Calculated properties

Pmmn Cu3Al(100) on I4/mcm CuAl2(101), fit 2 by r2SCAN+rVV10 => work of separation (WoS) 2.89 J m⁻², shortest interatomic distance across the interface 2.38 Å, work function difference (Cu3Al minus CuAl2) 0.257 eV
cubic AgBr(110)/orthorhombic KCuO2(010) by r2SCAN+rVV10 => work of separation (WoS) 0.199 J m⁻², shortest interatomic distance across the interface 3.28 Å, interface dipole potential step ΔV 1.45 eV
Fm-3m Pb(110) on Cmc21 ZrGeTe4(010) by r2SCAN+rVV10 (remark: this method failed a lab check: work of separation) => work of separation (WoS) 0.453 J m⁻²
orthorhombic Ca2SnO4(010)/rhombohedral NiBr2(0001) by r2SCAN+rVV10 => work of separation (WoS) 0.398 J m⁻², shortest interatomic distance across the interface 3.09 Å, interface dipole potential step ΔV -0.687 eV
P-43m Cu3VS4(110) on F-43m GaSb(110) by r2SCAN+rVV10 => work of separation (WoS) 0.718 J m⁻², shortest interatomic distance across the interface 2.39 Å, interface dipole potential step ΔV -0.0474 eV
Pm-3m YAg(110) on Pm-3m FeNi3(100), fit 4 by r2SCAN+rVV10 => work of separation (WoS) 3.41 J m⁻², shortest interatomic distance across the interface 2.50 Å, work function difference (YAg minus FeNi3) -1.35 eV
wurtzite-stannite Cu2HgSiSe4(110)/hexagonal ZnO(10-10) by r2SCAN+rVV10 => work of separation (WoS) 0.561 J m⁻², shortest interatomic distance across the interface 2.01 Å, interface dipole potential step ΔV 0.124 eV
R-3m NaYS2(0001) on P63/mmc BaAgSb(10-10) by r2SCAN+rVV10 => work of separation (WoS) 0.503 J m⁻², shortest interatomic distance across the interface 2.63 Å, interface dipole potential step ΔV -1.71 eV